monoclinic HfO₂(1̄11) after fluorination to a coverage of 18.3 F/nm², one impact of a neutral 50 eV Ar atom, incident at 75° from the normal, on a line that passes 0.66 Å from F 1.8 Å above the top and 1.29 Å from F 1.0 Å above the top, slab at 0 K, depths below the host's highest atom, negative above it | r2SCAN molecular dynamics (remark: one trajectory, not a mean) | slab kinetic energy at 99.2 fs 7.34 eV | slab kinetic energy at 141.5 fs 8.14 eV | slab kinetic energy at 389.2 fs 5.11 eV
H-terminated Ge(110) (apart from the reaction site), band of the Ge-H stretch of GeH bonded to three Ge (one mode per cell) beside the reacting site before the step SiH3CH3(g) → SiH2CH3* + H* (at two bonded surface atoms (bare Ge and bare Ge)), 1.4 nm² cell | PBEsol | band position (harmonic approximation) 1958 1/cm
α-Al2O3 [R-3c], Tc on Al's site, charge 0, spin 1, about C1 symmetry, nucleus: O with 3 Al at 1.84 to 2.01 Å and 1 Tc at 2.05 Å, 2.05 Å from the atom with the most spin | DD-PBE0 on HSE06 geometries | a_iso(¹⁷O) -1.47 MHz | anisotropic ¹⁷O hyperfine coupling constant b (A∥ = a + 2b) -2.82 MHz | eQV_zz/h at the ¹⁷O nucleus 2.58 MHz | atomic spin population (Voronoi partitioning) 0.032 electrons
clean (110)-oriented tungsten surface, one impact of a neutral 75 eV Ar atom, incident along the normal, aimed at a point 0.1 Å from the middle of the widest gap between the top atoms, on a line that passes 1.57 Å from W at the top and 1.73 Å from W at the top, slab at 0 K, depths below the host's highest atom, negative above it | r2SCAN molecular dynamics (remark: one trajectory, not a mean) | depth coordinate of the projectile at time 319.7 fs -4.38 Å
near-interface Si dangling bond with three N back-bonds at Si₃N₄ on both polar faces of Al₀.₂₅Ga₀.₇₅N, 1.0 Å into the amorphous Si3N4 from interface 2, the N face, (000-1), of Al0.25Ga0.75N against Si3N4, total charge 0, reaction: Si-H + HCl → Si-Cl + H2 | r2SCAN+rVV10 (remark: one path at one site in one model; not checked against measurements) | ΔEIS relative to a lone neutral passivated DB and HCl gas 1.05 eV | energy of the activated complex (ref. charge-neutral passivated site alone and free HCl) 1.67 eV | final-state energy relative to the isolated neutral passivated site and gas-phase HCl 0.98 eV | reaction energy from isolated reactants to isolated products -0.20 eV
OH-terminated α-cristobalite SiO₂(101) with 4.9 single Si-OH groups per nm², band of the Mo-S stretch of SH bonded to Mo (mixed with the Mo-Cl stretch of Cl bonded to Mo; one mode per cell) at the reacting site after the step O-MoCl4* + H2S → O-MoCl3(SH)* + HCl (earlier: MoCl5 binds at O-H and loses Cl as HCl), 1.6 nm² cell | rev-vdW-DF2 (remark: not checked against measurements; the product may have lower forms) | per-cell infrared absorption intensity for light polarized normal to the surface 1.0 km/mol
an N dangling bond (backed by two Si) with added F near the interface of Si3N4 on Si(001), 1.4 Å into the amorphous Si3N4 from interface 2 | HISS (remark: one site in one model; the site was built around H, so may be tight; a lower structure may be missing; not checked against measurements) | defect passivation energy with chemical potentials set by F₂ molecules (Fermi energy at Si midgap, negative if exothermic) -1.09 eV | passivation energy with HF, releasing 1/2 H₂ (negative if exothermic, Fermi level at Si midgap) 1.95 eV
the reaction CoCl2* → CoCl* + Cl* on Co/Si-terminated CoSi(100) precovered with 20.5 Co per nm², 1.17 nm² cell | rev-vdW-DF2 (remark: this method missed its lab check on clean surfaces' barriers) | reverse barrier height, Eb,rev, from products at infinite separation on the surface 0.11 eV | transition-state level on the energy profile, with the gas-phase reactant as zero -4.34 eV | transition-state destabilization relative to the clean surface, both energies referenced to the gas (positive = less stable) -1.01 eV
RuSi [Pm-3m], free-standing 3.06 nm thick (100) film, 21 atomic layers, both faces Si-terminated, 300 K, current along [011] | r2SCAN (remark: not checked against measurements) | ballistic conductance normalised to width 18.8 G₀/nm | area-normalized ballistic conductance 0.475 ×10¹⁵ S/m² | specific ballistic conductance (G/A) divided by its bulk value 1.10 | fraction of bulk conductivity at the same constant scattering time 0.695
the aqueous reaction H3PO4 + Ti(OH)3(OSiF3) → SiF3(OP(O)(OH)2) + Ti(OH)4, undissociated molecules at 1 mol/L in pure water, no explicit solvent | ωB97M-V/SMD//B3LYP-D4 (remark: checked against only a few measurements) | ΔG_rxn at 25 °C 41.4 kJ/mol | ΔE_elec of reaction 45.3 kJ/mol
dimerized silicon (100)-(2×1) with one Si–H bond per dimer atom, reaction Si-H* + InMe2(dmp) → Si-InMe(dmp)* + CH4 (ligand exchange on a hydrogen-ended surface; dmp = 3-dimethylaminopropyl), 1.18 nm² cell | r2SCAN+rVV10 | μz(TS) − μz(initial surface) per cell with z pointing out of the surface 0.96 e Å | Hirshfeld charge Q_Hirsh (reacting Si, TS) -0.02 e | Hirshfeld charge Q_Hirsh (reacting H, TS) -0.02 e | Hirshfeld charge Q_Hirsh (reacting In, TS) 0.47 e | Hirshfeld charge Q_Hirsh (reacting C, TS) -0.21 e | change in outward dipole moment per cell from the pre-reaction to the post-reaction surface (any gaseous product removed) 0.58 e Å
single bismuth adatom at a close-packed step of Cu(100) | transition-state theory on r2SCAN+rVV10 (remark: this method missed its lab check on barriers) | hopping rate per path along the step edge, at its foot, at 25 °C 1.2e+08 s⁻¹ | hopping rate per path along the step edge, at its foot, at 100 °C 7.7e+08 s⁻¹ | hopping rate per path along the step edge, at its foot, at 250 °C 6.7e+09 s⁻¹ | hopping rate per path along the step edge, at its foot, at 400 °C 2.2e+10 s⁻¹
initially clean Ag(111) after adsorption of 4.6 Br atoms per nm², reaction 1/2 Br2(g) → Br(surface), 0.86 nm² cell | rev-vdW-DF2//r2SCAN+rVV10 (remark: r2SCAN+rVV10 missed its lab check) | mean differential reaction energy over the range from zero to this coverage -1.63 eV | interval-averaged reaction energy (coverage from 3.5/nm² to the current coverage) -1.66 eV
gas-phase reaction Fe(CO)3 → Fe(CO)2 + CO | CCSD(T)//PBE0-D3(BJ) (remark: a large T1 diagnostic; the program warned about an electronic state) | BDE_298 121.8 kJ/mol
rock salt Zn0.67Mg0.33O with Ce on 2.08% of the cation sites and compensating vacancies on 2.08% of the cation sites, stress-free, one quasi-random Zn30Mg16CeO48 cell | r2SCAN+rVV10 | average Bader charge per Zn atom 1.32 e | average Bader charge per Mg atom 1.75 e | average Bader charge per Ce atom 2.27 e | average Bader charge per O atom -1.46 e
In-Y co-doped wurtzite AlN with 8.33% In and 8.33% Y on the cation sites, stress-free, one quasi-random Al40In4Y4N48 cell, uniform polarization reversal through the layered hexagonal structure | r2SCAN (remark: the same calculation in r2SCAN+rVV10 missed its lab check; real films switch at far lower fields) | intrinsic switching field from the maximum slope of the energy path, forward 32.6 MV/cm | Ec,int from the path's maximum slope, backward direction 31.2 MV/cm